Formula  Symmetry  Case  Theory  Remark  Result
α-quartz SiO$_{2}$  No. 154  substitutional Hf on the Si site neighboring substitutional Mg on the Si site, charge -1, spin 1/2, about C1 symmetry, nucleus: Hf with 5 O at 1.92 to 2.39 Å, part of the defect, 2.01 Å from the atom with the most spin  HSE06 hybrid DFT  HSE06, which gave the structure, may spread the hole too far  spin density integrated over the atom's Voronoi cell -0.003 electrons; atomic s spin population ρ$_{s}$ (PAW sphere) -0.001 electrons; local p-channel spin population (PAW-sphere projection) 0.002 electrons; atomic d spin population ρ$_{d}$ (PAW sphere) -0.011 electrons
m-HfO$_{2}$  -  substitutional F on the O site neighboring substitutional In on the Hf site, 3-coordinate O site, mean O–Hf bond length 2.08 Å, spin-only moments 1 μB (charge +1) and 0 μB (charge 0)  DD-r²SCAN  the host itself traps this carrier about as well  E(+1/0) - E$_{VBM}$ 0.84 eV; E$_{CBM}$ - E(+1/0) 5.75 eV
cubic Co  No. 225  under [111] uniaxial tensile stress  DFT (PBEsol)  -  stiffness of the softest long-wavelength acoustic mode at a tensile strain of 7.5% 45.8 GPa; stiffness of the softest long-wavelength acoustic mode at a tensile strain of 10% 33.9 GPa
the reaction Ir(EtCp)(chd)* → Ir(chd)* + (EtCp)* on Ir(111) precovered with 5.0 O per nm²  -  1.61 nm² cell, chd: 1,3-cyclohexadiene  rev-vdW-DF2  this method missed its lab check on clean surfaces' barriers; any barrier to entering the layer is left out; DFT didn't follow the whole path  transition-state level on the energy profile, with the gas-phase reactant as zero -0.39 eV
cubic AuAl$_{2}$  No. 225  Sc dissolved, element-rich limits at μ$_{i}$ = μ$_{i}$(pure element) or where a vacancy formation energy reaches zero, other compounds neglected  r2SCAN meta-GGA  this method missed its lab check  equilibrium E$_{a}$ for Al-vacancy-assisted diffusion from the ground-state site, Au-rich 2.13 eV; Al-rich equilibrium activation enthalpy of diffusion via V_Al, with its most stable site as the zero of energy 2.85 eV
amorphous In-Ga-Zn-O (In:Ga:Zn = 5:1:3)  -  O atom (bonded to 3 In and 1 Ga; 3.12 Å from the defect) at an O vacancy with one H 2.5 Å away (charge -1; as H on metal; the missing O was bonded to 3 In and 1 Zn; the metals nearest to the vacant site are In at 1.6 Å, In at 1.8 Å, Zn at 2.7 Å, In at 2.7 Å and In at 3.3 Å)  r2SCAN meta-GGA  not checked against measurements; a learned potential made the glass; metals trap two of the electrons, and in HSE06 such forms are almost never as stable as charge +1; without the cell's charged background, about 0.2 eV higher per unit of positive charge; with the core hole its sign may differ  initial-state oxygen 1s core-electron binding energy minus its mean value in the film without defects -0.14 eV; initial-state O 1s core-level binding energy shift relative to the same atom in the defect-free structure -0.11 eV
amorphous In-Zn oxide (In:Zn = 1:1)  -  O atom (bonded to 1 In and 3 Zn; 3.55 Å from the defect) at interstitial H (charge +1; as a hydroxyl; nearest metals Zn at 2.5 Å, Zn at 2.5 Å, Zn at 2.5 Å, In at 2.7 Å and In at 2.8 Å)  r2SCAN meta-GGA  such values missed their lab check; a learned potential made the glass; includes a lasting rearrangement of the glass  ¹⁷O quadrupole coupling C_Q (eQV_zz/h) 1.65 MHz; η$_{Q}$ 0.77
one Mn adatom on the Rh(111) surface biaxially compressed by 1.5%  -  -  transition-state theory on PBEsol  not checked against measurements  hopping rate per path in the easiest direction at 25 °C 1.5e+10 s⁻¹; hopping rate per path in the easiest direction at 100 °C 4.1e+10 s⁻¹
trivalent carbon defect bonded to three silicon atoms near the interface of SiO$_{2}$ on the polar faces of 4H-SiC  -  0.8 Å into the 4H-SiC from interface 2, the C face, (000-1), of 4H-SiC against SiO2, total charge 0, reaction: C-H + NH3 → C-NH2 + H2  HISS  one path at one site in one model; an end point may not be fully relaxed; not checked against measurements  energy barrier from the initial state to the transition state 5.23 eV; reverse energy barrier 3.47 eV; energy of reaction (final minus initial state) 1.76 eV
alpha-Al$_{2}$O$_{3}$  -  substitutional Mg on the Al site neighboring substitutional Y on the Al site, charge +1, spin 1, about C1 symmetry, nucleus: O with 4 Al at 1.88 to 2.05 Å, 2.44 Å from the atom with the most spin  HSE06 hybrid DFT  -  local p-channel spin population (PAW-sphere projection) 0.151 electrons
bilayer of a-Al$_{2}$O$_{3}$ on top of a-SiO$_{2}$  -  Al atom (bonded to 1 H at 1.63 Å and 3 O at 1.71 to 1.74 Å; bonded to the added H; 2.3 Å into the amorphous Al2O3 from the interface) at an O vacancy with added 2 H (charge 0; 2.2 Å into the amorphous Al2O3 from the interface) in a stack  HSE06 ΔSCF  atoms' shifts narrowly missed their lab check; one small model of the interface; the frozen core made Al's shifts 12% off in test molecules  Al 2p chemical shift from the average binding energy in the bulk-like region of the amorphous Al$_{2}$O$_{3}$ in the absence of the defect -0.56 eV
calcium and hafnium co-doped zinc blende Al$_{0.75}$Sc$_{0.25}$N, 8.33 at.% Ca and 8.33 at.% Hf on the cation sublattice  -  fully relaxed, single Al$_{28}$Sc$_{12}$Hf$_{4}$Ca$_{4}$N$_{48}$ SQS  DFT-LDA  not checked against measurements  lattice constant a 4.568 Å
3C-SiC (F-43m) with Se on 3.12% of the C sites (1.5×10²¹ cm⁻³)  -  periodic array of neutral dopants, at the undoped r2SCAN lattice, no spin-orbit coupling  LAK on r²SCAN geometries  the same calculation in HSE06 missed its lab check  rigid-band electron optical effective mass of the undoped host at equal carrier density 0.419 m₀; rigid-band unscreened plasma energy of the pristine host at equal electron density 3.15 eV
Si–N bond-breaking reaction of the SiCN model cluster Si(CH$_{2}$SiH$_{3}$)(OH)$_{2}$-NHSiH$_{3}$ with HO$_{2}$⁻ (O–O bond retained) in water  -  1 M etchant, 3 more waters treated explicitly, associative channel  B3LYP-D4/C-PCM  this method missed its lab check; ωB97M-V's Si-N barriers are far below those from measured etch rates  free energy rise between the two structures that determine the ωB97M-V barrier (25 °C) 76.1 kJ mol⁻¹
single Co adatom on the bare W termination of WC(0001)  -  -  transition-state theory on r²SCAN+rVV10  this method missed its lab check on barriers  hopping rate per path in the easiest direction at 25 °C 550000 s⁻¹; hopping rate per path in the easiest direction at 100 °C 1.3e+07 s⁻¹; hopping rate per path in the easiest direction at 250 °C 4.6e+08 s⁻¹; hopping rate per path in the easiest direction at 400 °C 3.4e+09 s⁻¹
(110) surface of molybdenum, initially bare, with 4.8 chlorine atoms added per square nanometer  -  recoil ejection of Cl from the surface, PKA: Cl with 3 Cl–Mo bonds to the surface, depth from topmost atom: 0.01 Å, E$_{PKA}$ = 4.749 eV, direction: outward normal, cell: 0.84 nm², temperature: 0 K, one trajectory  r²SCAN molecular dynamics  -  E$_{kin}$,⊥ of the Cl atom at 10.28 fs 4.11 eV; E$_{kin}$,⊥ of the Cl atom at 22.4 fs 3.04 eV; E$_{kin}$,⊥ of the Cl atom at 36.72 fs 2.11 eV; E$_{kin}$,⊥ of the Cl atom at 50.86 fs 1.53 eV; E$_{kin}$,⊥ of the Cl atom at 71.02 fs 1.08 eV; E$_{kin}$,⊥ of the Cl atom at 94.45 fs 0.85 eV